First-principles data

ordered Zr0.5Ti0.5N (R-3m) by RPBE (remark: doubtful: it includes the strain energy of another functional's geometry) → relative total energy (P2/m phase taken as zero) -5.22 meV atom⁻¹